Simulation summary

Sc$_2$VAsO$_8$ in I$\bar{4}$ / r2SCAN meta-GGA / mean electron mass 3.49 electron masses
K2LaNb5O15 in P4/mbm, -1.2% biaxial strain in the (001) plane / DFT (PBEsol) / mean electron mass 0.73 electron masses